Simulation summary

Crystal, Space group, System, Method, Remark, Result
SiC (silicon carbide), P6_3mc, "Cu interstitial at a 1SSF(3,1) on (0001), 4H polytype, Zhdanov numbers counted towards the Si face, charge +1", r2SCAN (VASP), -, Cu Bader charge (most energetically favorable site at or next to the fault plane) 0.3 e; minimum Cu–C separation for the most stable site at or adjacent to the fault 1.963 Å; Bader charge on Cu in the bulk-like region far from the fault 0.3 e; minimum Cu–C distance far from the fault plane 1.963 Å
AlTiN2, I4_1/amd, "Cu interstitial (Cu_i), an ordered alloy", r2SCAN, -, QTAIM atomic charge q(Cu) 0.09 e; atomic magnetic moment of copper 0.0 μ_B; V_rel 18.5 Å³; shortest Cu-N interatomic distance 1.85 Å; shortest Cu-Al interatomic distance 2.12 Å; shortest Cu-Ti interatomic distance 2.24 Å
bare Cu(111), -, "surface Cu atom (bonded to 9 Cu, and to Zn of the adsorbate; level with the adsorbate-free surface's top heavy atom; one of 3 alike) beside reacted ZnMe2 (split into CH3Zn (on Cu) and CH3 (on Cu)), coverage 1.14 per nm²", r2SCAN on r2SCAN+rVV10 geometries, other products may be lower, ground-state Bader charge of Cu -0.08 e; Bader charge of Cu with the core hole (hole charge included) 0.41 e; spread of the Cu 2p3/2 initial-state shifts across like atoms (highest minus lowest) 0.05 eV
an extra Cu atom in amorphous SiO2, -, "charge +1, mean over cells' lowest sites", r2SCAN, a learned potential made the glass, "Bader effective charge of Cu, positive for electron loss 0.74 e; net spin moment 0 μ_B"
single Cu atom on freestanding pristine monolayer 1T-HfSe2, -, where it lands, r2SCAN+rVV10, -, "Bader effective charge of Cu, positive for electron loss 0.27 e; nearest-neighbour Cu–Se distance 2.31 Å; nearest-neighbour Cu–Hf distance 2.87 Å"
Ti2AlC, P63/mmc, "Cu migration by the vacancy mechanism, on Al's site, paired with a vacancy of Al", r2SCAN, -, Bader charge on Cu in the most stable configuration -1.26 e; magnetic moment of the copper atom in the minimum-energy configuration 0.0 μ_B; ground-state relaxation volume -2.2 Å³; shortest Cu-Al distance in the lowest-energy state 2.78 Å; shortest Cu-Ti distance in the lowest-energy state 2.79 Å
an extra Cu atom in amorphous La2Si2O7, -, "charge 0, mean over cells", r2SCAN, a learned potential made the glass; charge or spin leaves the guest in some cells, Bader atomic charge of Cu at the migration starting point 0.28 e; total magnetic moment in the initial state of migration 1 μ_B; distance from Cu to its nearest atom at the start of migration 1.95 Å; distortion energy of the amorphous matrix in the initial state of migration 0.67 eV
additional copper atom in the amorphous Ta50Si20N30 matrix, -, "relaxed from the largest voids, mean over sites", r2SCAN, a learned potential made the glass, QTAIM charge of Cu at the saddle point of the hop with the smallest migration barrier -0.49 e; volume of the Bader basin of Cu at the easiest hop's saddle 14.1 Å³; magnetic moment on Cu at the transition state for the lowest-energy-barrier hop 0.0 μ_B; distance from Cu to its nearest atom at the easiest hop's saddle 2.27 Å
alpha-quartz silica, -, "C-for-O substitution complexed with the Cu interstitial (C_O–Cu_i), charge -1, atom: Cu with 2 O at 1.79 to 1.87 Å, part of the defect", r2SCAN, -, ground-state Bader charge of Cu 0.65 e
an extra Cu atom in amorphous In2O3, -, "charge +1, mean over cells' lowest sites", r2SCAN, a learned potential made the glass; charge or spin leaves the guest in some cells, "Bader effective charge of Cu, positive for electron loss 0.98 e; net spin moment 0 μ_B"
an extra Cu atom in amorphous ZnSnO3, -, "charge +2, mean over cells", r2SCAN, a learned potential made the glass, Bader charge of Cu at the transition state of migration 1.08 e; total magnetization at the diffusion saddle point 1 μ_B; nearest-neighbour distance of Cu at the migration saddle point 1.85 Å; host strain energy at the saddle point of the hop 3.31 eV
NbC (niobium carbide), Fm-3m, "vacancy-mediated Cu diffusion, on C's site, paired with a vacancy of C", r2SCAN, -, Bader charge on Cu in the most stable configuration -0.89 e; magnetic moment of the copper atom in the minimum-energy configuration 0.0 μ_B; ground-state relaxation volume 7.9 Å³; shortest Cu-Nb distance in the lowest-energy state 2.43 Å